Calculated properties

1. K3CuSn2Si2 in Pmmn: HSE06 net moment 0.0 μB/atom
2. Mo3N2 in Fddd: vdW-DF-cx net moment 0.0 μB/atom
3. BaBeSi in P6_3/mmc: r2SCAN net moment 0.0 μB/atom
4. Mo3N4H in P3m1: PBEsol net moment 0.0 μB/atom
5. Ba4Ni3O9 in P321: r2SCANh (remark: the magnetic order is undecided) net moment 0.1 μB/atom
6. Ag2CuTaTe4 in P-42m: r2SCAN net moment 0.0 μB/atom
7. Zn2AsI in Pna2_1: r2SCAN net moment 0.0 μB/atom
8. ScNb3O6 in R-3c: HSE06 net moment 0.0 μB/atom
9. CaHgTi2O6 in Ama2: r2SCANh net moment 0.0 μB/atom
10. SrAg2TiS4 in I-42m: r2SCAN net moment 0.0 μB/atom
11. AuBr in P4/nmm: r2SCAN net moment 0.0 μB/atom
12. InS9 in P-3: HSE06 net moment 0.0 μB/atom
13. ZnGe2Cl6 in P-31m: r2SCAN net moment 0.0 μB/atom
14. Ba4SrLa3Zn3TaO15 in P63mc: r2SCAN net moment 0.0 μB/atom
15. KTlPb in P4/nmm: r2SCAN net moment 0.0 μB/atom
16. MoRe2Os in Pmm2: r2SCAN net moment 0.0 μB/atom
17. LaScGaN3 in Cc: r2SCAN net moment 0.0 μB/atom
18. patronite VS4: r2SCAN net moment 0.0 μB/atom
19. CaIn2As2Se2S2 in R-3m: r2SCAN+rVV10 net moment 0.0 μB/atom
20. Na2PdH4 in P4/mmm: r2SCAN net moment 0.0 μB/atom
21. hexagonal tungsten bronze-type AlF3: r2SCAN net moment 0.0 μB/atom
22. K2MgFe(CN)6 in P21/c: r2SCAN net moment 0.0 μB/atom
23. Sc3Pt2AuSiSb2 in Imm2: r2SCAN net moment 0.0 μB/atom
24. Cu2Ti2GeO8 in C2/m: r2SCAN+U net moment 0.0 μB/atom
25. Nb6InBi in Pm-3: r2SCAN (remark: the magnetic order is undecided) net moment 0.1 μB/atom
26. W7Te6S8 in P-6: HSE06+D3 net moment 0.0 μB/atom
27. GeAs in Fm-3m: r2SCAN net moment 0.0 μB/atom
28. KLaAlNbO6 in F-43m: r2SCAN net moment 0.0 μB/atom
29. orthorhombic GeS in Pnma: r2SCAN+rVV10 net moment 0.0 μB/atom
30. Al5(SH)S7 in P1: r2SCAN net moment 0.0 μB/atom
31. Fe2BeSi3 in P-3m1: r2SCAN net moment 0.0 μB/atom
32. PbB6 in Pm-3m: r2SCAN net moment 0.0 μB/atom